Simulation summary

WC predicts that the α-B(101̄1) surface (film thickness 12.0 Å) (remark: doubtful: it includes the strain energy of another functional's geometry) has a surface formation energy of 2.5 J/m^2.

r²SCAN gives the NaLiZnTe₂(112̄0) surface in P3m1 (film thickness 8.8 Å) a surface formation energy of 0.3 J/m^2.

SevenNet-l3i5 (machine-learned potential) predicts that the (110) surface of Hf3ZrC4 in P4/mmm (11.6 Å film) has a surface formation energy of 1.9 J/m^2.

HSE03 predicts that the V₃Ru(001) surface in Cmcm (film thickness 8.4 Å) (remark: doubtful: it includes the strain energy of another functional's geometry) has a surface formation energy of 3.2 J/m^2.